Computed values

| Formula | Symmetry | Case | Theory | Remark | Result |
|---|---|---|---|---|---|
| CuInW2O8 | P2 | N substituting for O (site 3 of 4), 1 in 16 | DD-r2SCANH | - | calculated widest DOS gap near the Fermi level EF 0.845 eV; calculated occupied-unoccupied gap 0.268 eV; total magnetization of the cell 1 μ_B; largest local magnetic moment (spin contribution) 0.578 μ_B |
| Rh5Co7 | P3m1 | Ir-on-Co substitution (site 1 of 7), 14.3% Ir | PBEsol | - | density of states N(E) averaged over approximately EF ± 0.4 eV 1.223 states/eV per atom; spin polarisation of the electronic states near the Fermi level -7.61 %; total magnetization of the cell 11.19 μ_B; largest local magnetic moment (spin contribution) 1.808 μ_B |
| La2SnSe5 | Pbam | - | MACE-MPA-0 (machine-learned potential) | - | bulk modulus B0 59 GPa |
| Ba3Sc2BiO9 | P-3m1 | neutral Sc-on-Ba antisite (site 1 of 2), 30-atom cell, from the pure elements | HSE06 | doubtful: it includes the strain energy of another functional's geometry | energy of formation -2.76 eV |
| hR24-WB3(10-10) | R-3m | 4.5 Å film | r2SCAN+SOC | - | workfunction 5.40 eV |
| Sc8C5 | C2/m | Zr-on-Sc substitution (site 2 of 3), 1 in 16 | PBEsol | - | substitutional energy -0.27 eV |
| RhCuSe4(100) | P2/m | 19.2 Å film | PBEsol | - | workfunction 5.65 eV |
| NaClF2(10-10) | R-3m | 5.4 Å film | HSE06 | - | calculated energy band gap 3.85 eV |
| ordered Zn0.5Cd0.5As4 | P-1 | - | MACE-MPA-0 (machine-learned potential) | - | bulk modulus B0 48 GPa |
| NbAu2 | P6/mmm | W-on-Nb substitution, 1 in 9 | OFR2 | - | density of states N(E) averaged over approximately EF ± 0.4 eV 0.443 states/eV per atom |
| NbRh8 | I4/mmm | (001) surface, 3.8 Å film | r2SCAN+rVV10 | - | workfunction 5.02 eV |
| Co3Ni2 | R-3m | - | MACE-MPA-0 (machine-learned potential) | - | volume per atom 10.9 Å3/atom |
| GeSi2 | I4_1/amd | neutral Ge vacancy, 30-atom cell, Ge-rich | PET-OMat-S (machine-learned potential) | - | energy of formation 3.47 eV |
| Ti2V6C4AsP3 | Cm | - | HSE06 | - | calculated energy band gap 0.00 eV |
| MoWNi4Si6 | Pm | - | HSE12s | - | calculated energy band gap 0.00 eV |
| MgCd4Zn3S8 | Pm | Hg-on-Cd substitution (site 3 of 4), 1 in 8 | HSE06 | doubtful: it includes the strain energy of another functional's geometry | substitutional energy 1.08 eV |
| Rb3K3Cd6As5P | P31m | - | HLE17 | doubtful: the gap is so narrow that the bands may be inverted | hole effective mass (harmonic mean over directions) 0.061 m_0 |
| In5Bi(10-10) | R32 | 9.9 Å film | HSE12s | - | calculated energy band gap 0.00 eV |
| Ag2Sn | - | (100) film, about 7 Å thick, with Zr for the outermost Sn | PBEsol | - | workfunction 3.74 eV |
| InSbSeTe2 | - | sheet | EV93 | doubtful | ionization potential 5.04 eV |
| MgLaNi2Si2(11-20) | P-3m1 | 4.1 Å film | HSE06 | - | density of states N(E) averaged over approximately EF ± 0.2 eV 0.531 states/eV per atom |
| Zr2Co2Au | P4/mbm | (100) surface, 10.3 Å film | LDA | - | workfunction 3.91 eV |
| Ga7P3As2Sb2 | Cm | neutral Ga vacancy (next to 4 Sb), 42-atom cell | r2SCAN | - | calculated occupied-unoccupied gap 0.000 eV |
| MgZn7S5Se3 | Cm | As-on-S substitution (site 3 of 5), 1 in 10 | HSE06 | doubtful | calculated widest DOS gap near the Fermi level EF 1.822 eV; total magnetization of the cell 0.500 μ_B; largest local magnetic moment (spin contribution) 0.144 μ_B |
| 15R-SiC | - | S-on-C substitution (site 2 of 5), 1 in 35 | r2SCAN+D4 | - | substitutional energy 4.11 eV |
| TiPt8 | - | (100) film, about 8 Å thick, with Pd for the outermost Pt | HSE06 | - | calculated energy band gap 0.00 eV |
| Mo2CSi(11-20) | P-6m2 | 5.9 Å film | r2SCAN+SOC | - | workfunction 3.99 eV |
| Rb2Pt3S4 | Fmmm | neutral interstitial H, 36-atom cell | r2SCAN | - | maximum displacement of a host atom from its unrelaxed position 0.227 Å |
| Pb4O2SBr2 | C2/m | sheet, 1 layer | r2SCAN+rVV10 | - | hole effective mass (harmonic mean over directions) 0.592 m_0 |
| Ti3Co2RuSi3 | Amm2 | - | PBEsol | doubtful: the cell and its end members may not have kept one structure | mixing energy relative to TiCoSi and TiRuSi in the P-62m structure 6.309 meV atom⁻¹ |
| GaGe2Sb(110) | I-42d | 8.4 Å film | r2SCAN+SOC | - | density of states N(E) averaged over approximately EF ± 0.2 eV 0.121 states/eV per atom |
| In8Sn | I4/mmm | - | PET-OMAD-S (machine-learned potential) | doubtful: it relaxed to a cell whose proportions differ from the given one's by over 8% | elastic tensor component C44 13.93 GPa; Poisson's ratio νH in the Hill approximation 0.441; polycrystalline P-wave velocity 2.573 km s⁻¹; transverse elastic wave velocity in the polycrystal 0.837 km s⁻¹; Debye temperature ΘD from the average sound velocity 95.99 K |